Computed values

Ga2AsSb (space group Aem2, no. 39)
functional: r²SCAN
energy relative to the I-42d order: 2.457 meV/atom

NiLiNa2H6 (space group Fm-3m, no. 225)
functional: PBEsol
density of states within about 0.2 eV of the Fermi level: 0.250 states/eV per atom

Pb2MgNSb (space group P4/mmm)
functional: r²SCAN
volume: 23.1 Å³ per atom

Zn2Rh4TiGe (space group P4/mmm, no. 123)
functional: PBEsol
lowest optical phonon at the zone centre (negative if imaginary): 122.7 cm⁻¹